First-principles data

WMoS3Se (Cm, no. 8) (-2% isotropic strain within the (100) plane) was studied in PBE+D3(BJ), where its mean atomic volume equals 17.3 Å³/atom.
TiPBr (P3m1) (-1% biaxial strain in the (0001) plane) was studied in MACE-MPA-0+D3(BJ) (machine-learned potential), where its mean atomic volume equals 22.4 Å³/atom.
TaNb2N3 (Immm) was studied in optB88-vdW, where its mean atomic volume equals 10.8 Å³/atom.
Within DFT-PBEsol, Ti2CN (P4/mmm, no. 123) (uniaxially strained by +0.8% along [100]) is found to have a mean atomic volume of 9.6 Å³/atom.